Calculations on WGe₂(001) surface in No. 139 (thickness t = 4.1 Å) with DFT (PBEsol) yield a near-Fermi-level density of states (DOS, window half-width ≈ 0.2 eV) of 1.162 states/eV per atom.
Calculations on δ-TiH₂ in No. 225 with DFT (PBEsol) yield a near-Fermi-level density of states (DOS, window half-width ≈ 0.2 eV) of 0.562 states/eV per atom and a Fermi-surface average of vF of 1.949 10⁵ m/s.
Calculations on RuCuAl4 in I422 with DFT (PBE) yield a near-Fermi-level density of states (DOS, window half-width ≈ 0.2 eV) of 0.512 states/eV per atom.
Calculations on the (100) surface of TaW5 in P2/m (5.5 Å film) with DFT-LDA yield a near-Fermi-level density of states (DOS, window half-width ≈ 0.2 eV) of 0.968 states/eV per atom.
With DFT (PBE), we obtain for AuAg₂ in No. 164 a near-Fermi-level density of states (DOS, window half-width ≈ 0.2 eV) of 0.276 states/eV per atom and a Fermi-surface average of vF of 12.84 10⁵ m/s.
Calculations on TiTaSi₂(112̄0) surface in No. 166 (thickness t = 5.4 Å) with DFT (PBE) yield a near-Fermi-level density of states (DOS, window half-width ≈ 0.2 eV) of 0.936 states/eV per atom.
With PBE+D3(BJ), we obtain for a 2D form of NbSnS₄ in No. 10 (4 monolayers) a near-Fermi-level density of states (DOS, window half-width ≈ 0.2 eV) of 0.434 states/eV per atom.
With r2SCAN meta-GGA, we obtain for TiRuO₄(010) surface in No. 65 (thickness t = 13.3 Å) a near-Fermi-level density of states (DOS, window half-width ≈ 0.2 eV) of 0.315 states/eV per atom, a spin polarization ratio near the Fermi energy of -89.76 % and a maximum local spin moment of 1.132 μB.
Calculations on W₂MoGe₂Si₄ in No. 12 with DFT (PBEsol) yield a near-Fermi-level density of states (DOS, window half-width ≈ 0.2 eV) of 0.119 states/eV per atom.
With DFT-LDA, we obtain for hcp Ge(0001) surface (thickness t = 5.0 Å) a near-Fermi-level density of states (DOS, window half-width ≈ 0.2 eV) of 0.277 states/eV per atom.
With RPBE, we obtain for ordered Ta₀.₅Nb₀.₅C(112̄0) surface in No. 187 (thickness t = 9.2 Å) a near-Fermi-level density of states (DOS, window half-width ≈ 0.2 eV) of 0.343 states/eV per atom.
With DFT (PBE), we obtain for the (010) surface of TaWMo in Fmm2 (9.2 Å film) a near-Fermi-level density of states (DOS, window half-width ≈ 0.2 eV) of 0.823 states/eV per atom.